[DD-PBE0 on HSE06 geometries] wurtzite AlN (P63mc), Ge on Al's site next to Sc on Al's site, charge 0, spin 1/2, about C1 symmetry, nucleus: Al with 4 N at 1.87 to 1.90 Å, 3.17 Å from the atom with the most spin (remark: this charge is never the stable one): ²⁷Al quadrupolar coupling constant = -2.19 MHz, N↑ − N↓ in the atom's Voronoi cell = 0.010 electrons
[DD-PBE0 on HSE06 geometries] α-Al2O3 (R-3c), Ir on Al's site, charge -2, spin 1, about C3 symmetry, nucleus: Al with 6 O at 1.91 to 1.93 Å, 2.7 Å from the atom with the most spin (remark: this charge is never the stable one): ²⁷Al quadrupolar coupling constant = 1.82 MHz, N↑ − N↓ in the atom's Voronoi cell = -0.004 electrons
[DD-PBE0 on HSE06 geometries] cubic Y2O3 (Ia-3), Al on Y's site next to Al on Y's site, charge -1, spin 1/2, on the Y site with 6 O at a mean 2.28 Å and the Y site with 6 O at a mean 2.28 Å, about C1 symmetry, nucleus: Al with 4 O at 1.81 to 1.89 Å, part of the defect, 6.27 Å from the atom with the most spin: ²⁷Al quadrupolar coupling constant = -6.23 MHz, N↑ − N↓ in the atom's Voronoi cell = 0.000 electrons
[DD-PBE0 on HSE06 geometries] zinc-blende carborundum, pair made of an aluminum-for-silicon substitution and an aluminum-for-silicon substitution, 3C polytype, charge -1, spin 1/2, about C2v symmetry, nucleus: Al with 4 C at 1.96 to 2.01 Å, part of the defect, 2.01 Å from the atom with the most spin, mean of 2 alike: ²⁷Al quadrupolar coupling constant = 8.21 MHz, N↑ − N↓ in the atom's Voronoi cell = 0.030 electrons
[r2SCAN on HSE06 geometries] GaN (gallium(III) nitride), pair made of an aluminum-for-gallium substitution and a zinc-for-gallium substitution, charge 0, spin 1/2, about C1 symmetry, nucleus: Al with 4 N at 1.86 to 1.91 Å, part of the defect, 3.83 Å from the atom with the most spin: ²⁷Al quadrupolar coupling constant = -2.65 MHz, N↑ − N↓ in the atom's Voronoi cell = 0.000 electrons
[DD-PBE0 on HSE06 geometries] baddeleyite-type hafnium dioxide, pair made of an aluminum-for-hafnium substitution and a niobium-for-hafnium substitution, charge -1, spin 1/2, about C1 symmetry, nucleus: Al with 6 O at 1.85 to 2.11 Å, part of the defect, 3.77 Å from the atom with the most spin: ²⁷Al quadrupolar coupling constant = -3.04 MHz, N↑ − N↓ in the atom's Voronoi cell = 0.001 electrons
[r2SCAN on HSE06 geometries] rutile germanium oxide (No. 136), pair made of an aluminum-for-germanium substitution and a nitrogen-for-oxygen substitution, charge +1, spin 1/2, about C1 symmetry, nucleus: Al with 5 O at 1.76 to 1.97 Å and 1 N at 1.89 Å, part of the defect, 1.89 Å from the atom with the most spin (remark: this charge is never the stable one): ²⁷Al quadrupolar coupling constant = 6.21 MHz, N↑ − N↓ in the atom's Voronoi cell = -0.001 electrons